Calculated properties

β-Si3N4(0001) surface, 7.3 Å thick film by GGA-PBE => ionization potential 5.8 eV